First-principles data

CH$_3$CH$_2$I(ads) on Ru(0001) with an initial acetylacetonate coverage of 2.5 per nm², 1.59 nm² cell, acac: acetylacetonate; r2SCAN+rVV10//rev-vdW-DF2 (remark: the same calculation in rev-vdW-DF2 missed its lab check on clean surfaces); surface binding energy of the adsorbate, E$_b$ (negative if bound): -1.70 eV
AlMe2(OiPr) adsorbed on fluorinated bixbyite Y2O3(111), with 3.1 bridging F per nm², intact molecule, surface coverage 0.52 nm^-2; r2SCAN+rVV10 (remark: not checked against measurements; counts from the monomer, though the vapour can be largely dimers); adsorption energy, negative when adsorption is favourable: -3.40 eV
AlMe2(OiPr) adsorbed on bare β-Ga2O3(010), intact molecule, surface coverage 0.73 nm^-2; RPBE-D3//r2SCAN+rVV10 (remark: not checked against measurements; counts from the monomer, though the vapour can be largely dimers; the surface is metastable, as it has a lower form; at best metastable, as a reacted form is lower in r2SCAN+rVV10); adsorption energy, negative when adsorption is favourable: -3.52 eV
HBr adsorbed on bare TiC(100), coverage 0.82 per nm², intact; RPBE (remark: the same calculation in r2SCAN+rVV10 missed its lab check; at best metastable, as a reacted form is lower in r2SCAN+rVV10); adsorption energy, negative when adsorption is favourable: -0.11 eV
CH$_3$OH adsorbate on a Si/Ti-terminated (131) slab of C54-type TiSi$_2$ (bulk axes a < b < c); rev-vdW-DF2 (remark: this method missed its lab check); surface binding energy of the adsorbate, E$_b$ (negative if bound): -1.32 eV; E$_{form}$ (ref. CH$_4$(g), H$_2$O(g), H$_2$(g)): -0.15 eV
Co(CH$_2$CHCH$_2$)(CO)$_3$ on the (0001) surface of cobalt; RPBE//rev-vdW-DF2 (remark: the same calculation in rev-vdW-DF2 missed its lab check; a ligand is bound by another atom than usual); surface binding energy of the adsorbate, E$_b$ (negative if bound): -0.22 eV
Hf(NMe2)4 adsorbed on hydroxylated MgO(111), with 13.1 bridging OH per nm², intact molecule, surface coverage 1.09 nm^-2; RPBE-D3//r2SCAN+rVV10 (remark: not checked against measurements); adsorption energy, negative when adsorption is favourable: -1.25 eV
N$_2$O_ad on the iridium (111) facet already bearing Cp ligands at a surface density of 1.9 nm⁻², 1.61 nm² surface supercell; optB88-vdW//rev-vdW-DF2 (remark: the same calculation in rev-vdW-DF2 missed its lab check on clean surfaces; the layer rearranges into a lower form than its reference); surface binding energy of the adsorbate, E$_b$ (negative if bound): -0.89 eV
BCl$_3$ adsorption complex on clean Cu(110), intact molecule, surface coverage 0.93 nm^-2; r2SCAN+rVV10 (remark: this method missed its lab check); adsorption energy, negative when adsorption is favourable: -1.39 eV
CH3 adsorbed on Si-terminated CoSi2(111) precovered with 9.9 Cl per nm², 1.12 nm² cell; rev-vdW-DF2 (remark: this method missed its lab check on clean surfaces; the surface itself rearranges; the layer rearranges into a higher form than its reference, and a lower one may exist; an adsorbed state may be short-lived; the layer has a lower arrangement that the search missed; may include a further rebuilding of the surface); surface binding energy of the adsorbate, E$_b$ (negative if bound): -1.49 eV; change in E$_{ads}$ with respect to the pristine surface (positive = less strongly bound): 0.86 eV
MoO$_2$(acetylacetonate)2 adsorbed on Mo(110) with an O precoverage of 4.6 nm⁻², 1.75 nm² cell, acac: acetylacetonate; rev-vdW-DF2 (remark: this method missed its lab check on clean surfaces); surface binding energy of the adsorbate, E$_b$ (negative if bound): -5.51 eV
hexafluoroacetylacetone (enol) adsorbed on Si(110), with one H on each top Si atom, coverage 0.80 per nm², intact; rev-vdW-DF2//r2SCAN+rVV10 (remark: not checked against measurements; at best metastable, as a reacted form is lower in r2SCAN+rVV10); adsorption energy, negative when adsorption is favourable: -0.41 eV